Simulation summary

A neutral lithium interstitial (Li_{i}) in rhombohedral Y6UO12 [R-3] (38-atom cell, from the pure elements) was studied in GAM (remark: doubtful: it includes the strain energy of another functional's geometry), where its E_f equals -1.05 eV. A neutral tin-site vacancy (V_{Sn}) in cubic RuSn [Pm-3m] (32-atom cell, Sn-rich) was studied in HSE (remark: doubtful: it includes the strain energy of another functional's geometry), where its E_f equals 1.29 eV.